{"formula": "wurtzite GaN", "sg": "P63mc", "case": "interstitial Fe, net spin 5 μB at charge +3 and 4 μB at charge +2", "xc": "DD-r2SCAN", "(+3/+2) triple donor level above the valence band [eV]": 0.45, "(+3/+2) triple donor level below the conduction band [eV]": 3.24}
{"formula": "beta-Si3N4", "sg": "P63/m", "case": "Mg on Si's site next to Si on N's site, on the N site with 3 Si neighbours at a mean 1.73 Å, net spin 1 μB at charge 0 and 0 μB at charge -1, in a metastable form at charge -1", "xc": "HISS", "remark": "this method missed its lab check", "(0/-1) acceptor level above the valence band [eV]": 4.43, "(0/-1) acceptor level below the conduction band [eV]": 2.19}
{"formula": "luzonite-type Ga0.75Al0.25As", "case": "Cr_{Ga} defect, chemically ordered alloy", "xc": "HSE06", "remark": "less sure for a partly filled d or f shell; this method missed its lab check", "(+1/0) donor level above the valence band [eV]": 0.15, "(+1/0) donor level below the conduction band [eV]": 1.52, "(0/-1) acceptor level above the valence band [eV]": 0.68, "(0/-1) acceptor level below the conduction band [eV]": 0.99}
{"formula": "cubic gallium phosphide", "case": "Au_{Ga} defect, ground-state structure at each charge state q", "xc": "HSE06", "remark": "the spin is unsure; not checked against measurements", "(0/-1) acceptor level above the valence band [eV]": 0.56, "pressure coefficient of ε(0/-1) − EV [meV/GPa]": -2, "pressure dependence of the (0/-1) level depth below EC, d(EC − ET)/dP [meV/GPa]": -18}
{"formula": "bixbyite lanthana", "case": "Sb_{La} defect, at the 8a Wyckoff position with 6 O nearest neighbours, average distance 2.45 Å", "xc": "HSE06", "remark": "r2SCAN misplaces the host's 4f levels; the host's gap may be too narrow", "(+2/0) transition level above the valence band [eV]": 2.70, "(+2/0) transition level below the conduction band [eV]": 2.24, "(0/-2) transition level above the valence band [eV]": 3.94, "(0/-2) transition level below the conduction band [eV]": 1.00}
{"formula": "tetragonal ordered Mg0.5Zn0.5Se", "sg": "P-4m2", "case": "P_{Se} defect, chemically ordered alloy", "xc": "G₀W₀@r2SCAN + r2SCAN+rVV10 relaxation energies", "remark": "a charge may not be stable; the host's gap may be too narrow; not converged with the cell's size; not checked against measurements", "(+2/0) transition level above the valence band [eV]": 0.34}
{"formula": "4H-silicon carbide", "case": "C_{Si}-Mg_{Si} associate, first defect on the hexagonal (h) and second on the cubic (k) Si site, net magnetic moment 3 μB when the charge is +1 and 2 μB when it is 0", "xc": "HSE06", "remark": "the spin is unsure", "(+1/0) donor level above the valence band [eV]": 0.32, "(+1/0) donor level below the conduction band [eV]": 2.82}
{"formula": "zinc-blende gallium arsenide", "sg": "F-43m", "case": "Ga_{As}-Mg_{Ga} associate, ground-state structure at each charge state q", "xc": "DD-r2SCAN", "remark": "one charge would lose its carrier to a band", "(+3/0) transition level above the valence band [eV]": -0.06, "pressure coefficient of ε(+3/0) − EV [meV/GPa]": -21, "pressure dependence of the (+3/0) level depth below EC, d(EC − ET)/dP [meV/GPa]": 135}